{"compound": "cubic CoMnRhSi", "space_group": "F-43m", "method": "PBE", "heat of formation [eV per atom]": -0.46}
{"compound": "cubic AgBr3Cs", "space_group": "Pm-3m", "method": "r²SCAN", "heat of formation [eV per atom]": -1.10}
{"compound": "tetragonal LiNa4Te3", "space_group": "I4/mcm", "method": "r²SCAN+rVV10", "heat of formation [eV per atom]": -1.05}
{"compound": "NaCaMn2O5", "space_group": "Pmc21", "method": "r²SCAN", "heat of formation [eV per atom]": -2.25}
{"compound": "trigonal CoF6Ni", "space_group": "P-31c", "method": "r²SCAN+U", "heat of formation [eV per atom]": -1.95}
{"compound": "monoclinic Cr2MgMn2O8", "space_group": "C2/m", "method": "r²SCAN", "heat of formation [eV per atom]": -2.21}
{"compound": "EuTe", "space_group": "P63/mmc", "method": "PBE", "heat of formation [eV per atom]": -1.67, "measured": "EuTe (Fm-3m): formation enthalpy -389.9 kJ/mol"}
{"compound": "cubic CaK2O6Os", "space_group": "Fm-3m", "method": "PBE", "heat of formation [eV per atom]": -1.74}
{"compound": "TaWSb2", "space_group": "P-4m2", "system": "no spin", "method": "r²SCAN", "heat of formation [eV per atom]": 1.47}
{"compound": "orthorhombic strontium diiodide", "space_group": "Pbca", "method": "r²SCAN", "heat of formation [eV per atom]": -1.95, "measured": "formation enthalpy -136.1 kcal/mol (298 K)"}
{"compound": "trigonal ClO2Pa", "space_group": "P-3m1", "method": "r²SCAN", "heat of formation [eV per atom]": -3.35}
{"compound": "tetragonal thallium(I) tungstate", "space_group": "I-42d", "method": "PBE", "heat of formation [eV per atom]": -1.65, "measured": "Tl2WO4 (phase not stated): formation enthalpy -1159 kJ/mol (298 K)"}
{"compound": "hexagonal EuLa3Sb2Te3", "space_group": "P63/mcm", "method": "PBE", "heat of formation [eV per atom]": -1.36}
{"compound": "K2VO2(AsO4)", "space_group": "C2", "method": "r²SCAN", "heat of formation [eV per atom]": -2.10}
{"compound": "BeTe2", "space_group": "P-421m", "method": "rVV10", "heat of formation [eV per atom]": -0.13}
{"compound": "cubic Co4SnTh", "space_group": "F-43m", "method": "r²SCAN", "heat of formation [eV per atom]": -0.01}